ZnHg2BiI3 (Pm) / DFT (r2SCAN) (remark: doubtful: the cell and its end members may not have kept one structure) / ΔH_mix relative to Hg3BiI3 (Pm) and Zn3BiI3 (Pm) 17.41 meV per atom